First-principles data

## SrAlNbO5 (C2/c)
r²SCAN results
effective mass of electrons: 1.70 m₀

## Pd8BiSb2 (P-1)
r²SCAN results
bulk modulus: 142 GPa

## Ca2AlTiSi2O9F (P1)
r²SCAN results
avg. Bader charge (Ca): 1.64 e
avg. Bader charge (Al): 2.61 e
avg. Bader charge (Ti): 2.38 e
avg. Bader charge (Si): 3.31 e
avg. Bader charge (O): -1.56 e
avg. Bader charge (F): -0.86 e

## BaCa5Te6 (C2/m)
r2SCAN+rVV10 shifted to the HSE06 gap results
static index of refraction (electronic only): 2.41
electronic part of the relative permittivity (εel): 5.83
refractive index at 589 nm: 2.60
Δn(λ → ∞): 0.002
optical anisotropy Δn (589 nm): 0.003
E_onset (direct absorption, α = 1/μm): 3.14 eV

## V3Fe5 (Im-3m)
r2SCAN + spin-orbit coupling results
orbital magnetic moment of vanadium with spins along the a axis: -0.023 μB

## Ni5ZnAl6 (Cmmm)
r²SCAN results
ratio of absorption cross-section to particle volume for a small sphere suspended in water at wavelengths of 400 to 700 nm: 16 μm²/μm³
ratio of absorption cross-section to particle volume for a small sphere suspended in water at wavelengths of 700 to 1350 nm: 9.0 μm²/μm³

## Na2TlAg3Cl6 (C2/m)
r2SCAN+rVV10 results
electric field gradient Vzz at Na: 0.122 ×10²¹ V/m²
sodium electric field gradient (EFG) asymmetry parameter: 0.77
absolute value of eQV_zz/h at the sodium nucleus: 0.308 MHz
max. NQR freq. (Na): 0.169 MHz
electric field gradient Vzz at Tl: 3.58 ×10²¹ V/m²
thallium electric field gradient (EFG) asymmetry parameter: 0.53

## LaGdS2 (R-3m)
r²SCAN results
optical dielectric constant (real part, 633 nm): -4.6
Im(ε) at 633 nm: 2.8

## Cu2Fe3V(PO4)6 (P1)
r2SCAN+U results
elastic stiffness C45: 6.0 GPa
elastic stiffness C46: 0.1 GPa
elastic stiffness C56: 7.3 GPa

## K2Na2NpO4 (C2/m)
r2SCAN+U results
electric field gradient Vzz at K: 4.06 ×10²¹ V/m²
potassium electric field gradient (EFG) asymmetry parameter: 0.63
absolute value of eQV_zz/h at the potassium nucleus: 5.92 MHz
max. NQR freq. (K): 3.15 MHz
electric field gradient Vzz at Na: -1.69 ×10²¹ V/m²
sodium electric field gradient (EFG) asymmetry parameter: 0.93

## BaAg2In (P6_3/mmc)
r²SCAN results
formation energy per atom: -0.3 eV per atom

## TiV2Ga2 (P4/mbm)
r²SCAN results
minimum Ga–Ga interatomic distance: 2.46 Å
V–Ga nearest-neighbor distance: 2.51 Å
Ti–Ga nearest-neighbor distance: 2.67 Å

## Nb4AuSnC2 (P-6m2)
r²SCAN results
bulk modulus: 189 GPa

## YCuGa (P-6m2)
r²SCAN results
avg. Bader charge (Y): 1.68 e
avg. Bader charge (Cu): -0.82 e
avg. Bader charge (Ga): -0.87 e

## BaAu4Al (C2/m)
r²SCAN results
electric field gradient Vzz at Ba: -4.93 ×10²¹ V/m²
barium electric field gradient (EFG) asymmetry parameter: 0.26
absolute value of eQV_zz/h at the barium nucleus: 28.2 MHz
max. NQR freq. (Ba): 14.2 MHz
electric field gradient Vzz at Al: -1.52 ×10²¹ V/m²
aluminum electric field gradient (EFG) asymmetry parameter: 0.71

## AgBSe2 (C2/m)
r2SCAN+rVV10 results
effective mass of electrons: 0.39 m₀

## ZnSeO3 (P2_1/c)
r²SCAN results
band gap pressure coefficient: -21.2 meV/GPa
theoretical bandgap volume deformation potential αV: 0.97 eV
theoretical derivative of the smallest direct gap with respect to ln V: 1.14 eV
inverse volume compressibility: 45.6 GPa

## La6Zn5Sn (Cmmm)
r²SCAN results
ε2 at 3 eV excluding the intraband (Drude) term: 11
ε2 at 5 eV excluding the intraband (Drude) term: 6.1

## Li2AgVS4 (P-42m)
r2SCAN+rVV10 results
average volume of lithium atoms by Bader partitioning: 3.6 Å³
average volume of silver atoms by Bader partitioning: 22.9 Å³
average volume of vanadium atoms by Bader partitioning: 9.5 Å³
average volume of sulfur atoms by Bader partitioning: 37.0 Å³

## NbIrAl2 (P4/mmm)
r²SCAN results
bulk modulus: 190 GPa

## RbSn2VF8 (P-1)
r2SCAN+U+rVV10 results
electric field gradient Vzz at Rb: 6.71 ×10²¹ V/m²
rubidium electric field gradient (EFG) asymmetry parameter: 0.51
absolute value of eQV_zz/h at the rubidium nucleus: 21.7 MHz
max. NQR freq. (Rb): 11.3 MHz
electric field gradient Vzz at Sn: -18.0 ×10²¹ V/m²
tin electric field gradient (EFG) asymmetry parameter: 0.22

## Y3Co2Ga9 (Immm)
r²SCAN results
elastic stiffness C44: 82.5 GPa
elastic stiffness C55: 80.6 GPa
elastic stiffness C66: 73.0 GPa

## Ga2SiS (I-42d)
r²SCAN results
inverse volume compressibility: 68.9 GPa

## Rb5NaAs2 (P6_3/mmc)
r2SCAN+rVV10 shifted to the HSE06 gap results
static index of refraction (electronic only): 2.67
electronic part of the relative permittivity (εel): 7.10
refractive index at 589 nm: 2.47
Δn(λ → ∞): 0.264
optical anisotropy Δn (589 nm): 0.137
E_onset (direct absorption, α = 1/μm): 0.70 eV